* Sc2NbSi2 (P4/mbm): r²SCAN enthalpy of formation -0.7 eV per atom
* BaSiO3 (R-3m), -1.5% uniaxial strain along [1-100]: M05-2X calculated lowest direct bandgap 9.486 eV
* AgYAl (P63/mmc): WC DOS within ~0.2 eV of E_F 0.628 states/eV per atom
* NbRu5Si4 (P4/mmm): PBEsol (remark: without LO-TO splitting) top zone-centre optical mode 456 cm^-1
* InGa2AlSb4 (C2/m): PBEsol lowest ω_opt(Γ) (< 0 if imaginary) 46.14 cm^-1
* ordered In0.5Ga0.5Sb0.75As0.25 (P3m1), +1.5% biaxial strain in the (0001) plane: PBEsol volume per atom 31 Å³ per atom
* WRu2Zn (Fm-3m), at 7.5 GPa: HSE06 lowest ω_opt(Γ) (< 0 if imaginary) 150.8 cm^-1
* ordered Ba0.5Sr0.5Ga2 (P6/mmm): WC (remark: doubtful: it includes the strain energy of another functional's geometry) enthalpy of formation -0.5 eV per atom